Simulation summary

| crystal | case | functional | remark | reaction energy (from the separated reactants to the adsorbed products) [eV] | reaction energy (from the separated reactants to the separated products) [eV] | reaction energy (from the separated reactants to the separated products, with the surface annealed) [eV] | desorption energy of the gaseous product [eV] |
|---|---|---|---|---|---|---|---|
| OH-terminated amorphous HfO2 (6.7 OH nm⁻²) | reaction O-H* + AlMe2(OiPr) → O-AlMe(OiPr)* + CH4 (AlMe2(OiPr) = isopropoxodimethylaluminium), in-plane cell area 1.19 nm² | ωB97M-V//r²SCAN+rVV10 | not checked against measurements; one patch of a glass that a learned potential made | -3.55 | -3.21 | -3.50 | 0.34 |